First-principles data

Task: estimate the LDA result for a two-dimensional structure of TiSSe.
Answer: workfunction 5.67 eV

Task: estimate the HSE06 result for a two-dimensional structure of Ti4SSe7 (remark: doubtful: this k-mesh is coarse for a metal).
Answer: workfunction 5.30 eV

Q: What does r²SCAN give for a two-dimensional structure of SnMoSe4?
A: The workfunction is 5.37 eV.

Q: What does GGA-PBEsol give for a two-dimensional structure of HfSe2 (on the lattice of TiSe2)?
A: The workfunction is 5.08 eV.

Task: estimate the GGA-PBEsol result for a two-dimensional structure of PbCr2GeI2 (+0.5% biaxial strain in its plane) (remark: doubtful).
Answer: workfunction 4.57 eV

Q: What does PW91 give for a two-dimensional structure of NbTe2 (on the lattice of VTe2)?
A: The workfunction is 4.65 eV.

Q: What does GGA-PBE give for a two-dimensional structure of MoSnTe4?
A: The workfunction is 4.82 eV.

Task: estimate the GGA-PBEsol result for a sheet of VSnSe4 (+1.6% biaxial strain in its plane).
Answer: workfunction 5.52 eV

Q: What does revPBE give for a two-dimensional structure of MoWTe4 (+2% biaxial strain in its plane)?
A: The workfunction is 4.39 eV.

Q: What does r²SCAN give for a two-dimensional structure of PbGeSe2Te (on the lattice of PbSnSe2Te) (remark: doubtful)?
A: The workfunction is 5.98 eV.

Task: estimate the GGA-PBE result for a two-dimensional structure of SnTi3S8.
Answer: workfunction 6.17 eV

Q: What does GGA-PBEsol give for a two-dimensional structure of TiNiCdTe4 (+0.5% biaxial strain in its plane) (remark: doubtful)?
A: The workfunction is 4.66 eV.

Q: What does LDA give for a two-dimensional structure of TaHf3S3Se5 (+1% biaxial strain in its plane)?
A: The workfunction is 5.31 eV.

Q: What does GGA-PBEsol give for a two-dimensional structure of CrWO6 (on the lattice of WMoO6) (remark: doubtful)?
A: The workfunction is 7.35 eV.

Task: estimate the HSE06 result for a sheet of CuNi2I6 (remark: doubtful: this k-mesh is coarse for a metal).
Answer: workfunction 6.05 eV

Q: What does GGA-PBEsol give for a two-dimensional structure of GaSbSTe2 (remark: doubtful)?
A: The workfunction is 4.35 eV.

Q: What does rev-vdW-DF2 give for a two-dimensional structure of GeSc2SeTe3 (remark: doubtful)?
A: The workfunction is 4.87 eV.

Task: estimate the GGA-PBEsol result for a two-dimensional structure of Nb2SeTe3 (+1.6% uniaxial strain along a shortest lattice vector, other dimensions held).
Answer: workfunction 5.16 eV

Q: What does LDA give for a sheet of SnHfS2Se2 (remark: doubtful)?
A: The workfunction is 6.33 eV.

Q: What does PBE+D3 give for a two-dimensional structure of LaTe3?
A: The workfunction is 5.28 eV.

Q: What does LDA give for a two-dimensional structure of SnTiSSe3 (-2% uniaxial strain along a shortest lattice vector) (remark: doubtful)?
A: The workfunction is 5.69 eV.

Task: estimate the GGA-PBE result for a two-dimensional structure of GeSSe (remark: doubtful).
Answer: workfunction 5.64 eV

Q: What does LDA give for a two-dimensional structure of TaTe2?
A: The workfunction is 5.16 eV.

Task: estimate the r²SCAN result for a sheet of MoReS4 (+1.6% biaxial strain in its plane).
Answer: workfunction 4.45 eV

Task: estimate the GGA-PBEsol result for a sheet of TiMoSe3Te (on the lattice of WMoSe3Te) (remark: doubtful).
Answer: workfunction 5.44 eV

Task: estimate the GGA-PBE result for a two-dimensional structure of MoVSe2Te2 (remark: doubtful).
Answer: workfunction 4.75 eV

Task: estimate the LDA result for a two-dimensional structure of PbTa2S6.
Answer: workfunction 6.12 eV

Q: What does GGA-PBE give for a two-dimensional structure of CdO (+2.4% biaxial strain in its plane)?
A: The workfunction is 4.67 eV.

Q: What does HSE06 give for a two-dimensional structure of NbTaS2Se2 (remark: doubtful: this k-mesh is coarse for a metal)?
A: The workfunction is 4.98 eV.

Q: What does GGA-PBE give for a sheet of NiSe?
A: The workfunction is 4.55 eV.

Task: estimate the GGA-PBEsol result for a two-dimensional structure of Nb2S3Se (remark: doubtful).
Answer: workfunction 5.89 eV

Task: estimate the LDA result for a two-dimensional structure of NiO (+0.75% biaxial strain in its plane).
Answer: workfunction 5.24 eV